DFT results

Calculations on rhombohedral Sr₂CuSbI₂ (space group R3m) with an independent-particle absorption spectrum (r2SCAN+rVV10, shifted to HSE06's gap) yield a birefringence at 589 nm of 0.797, a refractive index at 589 nm of 2.96 and a calculated height of the onset of absorption above the band gap of 0.58 eV.
With PBEsol, quasi-harmonic to first order, we obtain for BaB2C4 (space group Ama2) a mean Grüneisen parameter at 300 K by PBEsol of 0.79 and a thermal pressure coefficient at 300 K by PBEsol of 1.22 MPa/K.
Calculations on rhombohedral Cd₃ZnGe₄O₁₂ (space group R3) with r2SCAN yield an electronic permittivity by r2SCAN of 4.16.
Calculations on hexagonal sodium magnesium arsenide (NaMgAs) (space group P6₃mc) with r2SCAN, of the electrons alone, at long wavelengths yield a birefringence of 0.101 and a refractive index of 2.786.
Calculations on hexagonal Ti-Co-Ni-Be compound TiCoNiBe₃ (space group P-6m2) with r2SCAN (remark: the magnetic order is undecided) yield a magnetic moment of 0.1 μB per atom.
With PBEsol, we obtain for orthorhombic potassium strontium germanide (KSr₃Ge₄) (space group Pmm2) a magnetic moment of 0.0 μB per atom.
With r2SCAN+rVV10, for the best-conducting or the mean polarisation, we obtain for hexagonal Ba-Pt-Bi compound BaPtBi (space group P-6m2) an energy of the lowest plasmon for the best-conducting or the mean polarisation of 2.79 eV.
With perturbation theory (r2SCAN), we obtain for monoclinic CuBSeS (space group Cc) (temperature: 300, bands: hse06, carriers: holes, doping: 19) an electronic permittivity, as AMSET was given it of 8.4.
With PBE, we obtain for BeW2O7 (space group Pnn2) a volume of 13 Å³ per atom.
With r2SCAN, we obtain for monoclinic rubidium uranium oxide (Rb₂U₂O₇) (space group P2₁/c) a density of 6.41 g/cm³, an energy above competing phases of 12 meV/atom and a cohesive energy of 5.99 eV/atom.
With HSE06, we obtain for Rb2GeF6 (space group P-3m1) a calculated least direct gap of 8.55 eV, a density of 4.01 g/cm³ and an energy above competing phases of 8 meV/atom.
Calculations on Mo5Ge3C (space group P63/mcm) with PBEsol, quasi-harmonic to first order yield a mean linear thermal expansion from 300 to 1000 K by PBEsol of 7.6 10⁻⁶/K, a mean linear thermal expansion at 300 K by PBEsol of 6.9 10⁻⁶/K, a mean Grüneisen parameter at 300 K by PBEsol of 1.73 and a thermal pressure coefficient at 300 K by PBEsol of 4.70 MPa/K.
Calculations on orthorhombic CAs₂O₅ (space group P2₁2₁2₁) with r2SCAN+rVV10 yield a formation energy of -1.3 eV per atom.
With r2SCAN+rVV10, we obtain for monoclinic thallium indium iodide (TlIn₃I₄) (space group Pm) a hole mass in the heaviest direction of 0.90 mₑ, a holes' distance to the next band at their edge of 0.66 eV, an electrons' least distance to the next band, among the states near their edge of 0.78 eV and a holes' least distance to the next band, among the states near their edge of 0.43 eV.
With r2SCAN+rVV10, we obtain for trigonal barium gallium lead hydride (BaGaPbH) (space group P3m1) a formation energy of -0.6 eV per atom.
With r2SCAN+rVV10, we obtain for orthorhombic Cs₂PdI₂Br₄ (space group Imm2) a density of 4.95 g/cm³, an energy above competing phases of 16 meV/atom and a cohesive energy of 2.75 eV/atom.